[DD-r2SCANH] w-BN (space group P63mc): excess of the least direct gap over the band gap by DD-r2SCANH = 3.66 eV
[DD-r2SCANH with spin-orbit coupling] LiBa2TcO6 (space group Fm-3m): excess of the least direct gap over the band gap by DD-r2SCANH = 0.06 eV
[DD-r2SCANH] aluminum fluoride (space group #92): excess of the least direct gap over the band gap by DD-r2SCANH = 0.00 eV
[DD-r2SCANH with spin-orbit coupling] O4SbSc (space group #65): excess of the least direct gap over the band gap by DD-r2SCANH = 0.00 eV
[DD-r2SCANH with spin-orbit coupling] AuInO4Zn2 (space group #166): excess of the least direct gap over the band gap by DD-r2SCANH = 1.02 eV
[DD-r2SCANH with spin-orbit coupling] Br4LiTl (space group #14): excess of the least direct gap over the band gap by DD-r2SCANH = 0.00 eV
[DD-r2SCANH with spin-orbit coupling] Ag4O(SeO4) (space group I-4): excess of the least direct gap over the band gap by DD-r2SCANH = 0.00 eV
[DD-r2SCANH] Ca2SiO4 (space group I-42d): excess of the least direct gap over the band gap by DD-r2SCANH = 0.09 eV
[DD-r2SCANH with spin-orbit coupling] lithium arsenide (space group #194): excess of the least direct gap over the band gap by DD-r2SCANH = 1.42 eV
[DD-r2SCANH] magnesium aluminate (space group #31): excess of the least direct gap over the band gap by DD-r2SCANH = 0.00 eV
[DD-r2SCANH with spin-orbit coupling] O6PbSr2Ti (space group #14): excess of the least direct gap over the band gap by DD-r2SCANH = 0.22 eV
[DD-r2SCANH with spin-orbit coupling] chalcopyrite AsGa2Sb: excess of the least direct gap over the band gap by DD-r2SCANH = 0.00 eV
[DD-r2SCANH with spin-orbit coupling] A-type Y2O3 (space group P-3m1): excess of the least direct gap over the band gap by DD-r2SCANH = 0.38 eV
[DD-r2SCANH with spin-orbit coupling] barium oxide (space group #216): excess of the least direct gap over the band gap by DD-r2SCANH = 1.36 eV
[DD-r2SCANH with spin-orbit coupling] As14Cs10I2MoO3S (space group #1): excess of the least direct gap over the band gap by DD-r2SCANH = 0.04 eV
[DD-r2SCANH with spin-orbit coupling] sodium niobate (space group #57): excess of the least direct gap over the band gap by DD-r2SCANH = 0.00 eV